DFT results

Formula, Symmetry, Functional, Volume [Å³/atom]
antiperovskite Mg3AsN, #221, DFT (r2SCAN), 15
Ag4SnGe3P4H12I8Br4, P1, hybrid DFT (HSE06), 28
YMg2TaO6, Pc, DFT (r2SCAN), 11
Zn2WO4, #15, r2SCAN+U, 13